First-principles data

1. lutetium stannate (Lu2Sn2O7) (Fd-3m), Lu monovacancy, in the growth limit that most favours this defect: r2SCAN with HSE06 band edges formation energy for EF in the middle of the band gap 2.94 eV
2. AuInZr (F-43m), Au monovacancy, in the growth limit that most favours this defect: r2SCAN with HSE06 band edges formation energy for EF in the middle of the band gap 2.29 eV
3. Bi2CaO4 (C2/m), Ca self-interstitial, in the growth limit that most favours this defect: r2SCAN with HSE06 band edges (remark: further charges may be stable) formation energy for EF in the middle of the band gap 1.31 eV
4. CuPt-ordered Ga0.5Al0.5As (R3m), Ga monovacancy, in the growth limit that most favours this defect: r2SCAN with HSE06 band edges (remark: further charges may be stable) formation energy for EF in the middle of the band gap 2.80 eV
5. beta-gallia (C2/m), Cu interstitial defect, in the growth limit that most favours this defect: r2SCAN with HSE06 band edges formation energy for EF in the middle of the band gap 1.79 eV
6. Mg2C3 (Pnnm), Al on C's site, site 2a at 0 0 0, in the growth that favours it most: r2SCAN with HSE06 band edges (remark: further charges may be stable) formation energy for EF in the middle of the band gap 4.21 eV
7. ordered Hg0.25Cd0.75Te (I-42m), Li at the Hg position, in the growth limit that most favours this defect: r2SCAN+rVV10 with HSE06 band edges formation energy for EF in the middle of the band gap 0.24 eV
8. calcium pyroselenite (CaSe2O5) (Pbca), O monovacancy, 8c site at fractional coordinates (0.24, 0.13, 0.77), growth optimized for forming this defect: r2SCAN with HSE06 band edges (remark: further charges may be stable) formation energy for EF in the middle of the band gap 1.08 eV
9. Sb3ScTe6 (R-3m), antisite Sb on the Sc sublattice, in the growth limit that most favours this defect: r2SCAN+rVV10 with HSE06 band edges (remark: further charges may be stable; Its formation energy is below zero at every Fermi level, so either the crystal takes up this defect in bulk, or a competing phase that would limit it isn't listed) formation energy for EF in the middle of the band gap -0.23 eV
10. AgCdInS3 (Cm), Sn on In's site, in the growth that favours it most: r2SCAN+rVV10 with HSE06 band edges (remark: further charges may be stable) formation energy for EF in the middle of the band gap 0.48 eV
11. Ba2CaTeO6 (Fm-3m), F on O's site, in the growth that favours it most: r2SCAN with HSE06 band edges formation energy for EF in the middle of the band gap 0.95 eV
12. GeN6Sr7 (Pbcn), Sr self-interstitial, in equilibrium with the competing phases the host would decompose into: r2SCAN with HSE06 band edges (remark: further charges may be stable) formation energy for EF in the middle of the band gap 1.78 eV